Calculated properties

| crystal | system | method | remark | lowest principal value of the elastic dipole (positive if it expands the crystal) (charge +4, Fermi level at the valence band top) [eV] | middle principal value of the elastic dipole (positive if it expands the crystal) (charge +4, Fermi level at the valence band top) [eV] | highest principal value of the elastic dipole (positive if it expands the crystal) (charge +4, Fermi level at the valence band top) [eV] |
|---|---|---|---|---|---|---|
| m-HfO2 | C interstitial, in the energetically most favorable arrangement on its migration route | PBEsol | a rival form or path lies close; not checked against measurements | 10.8 | 13.8 | 22.5 |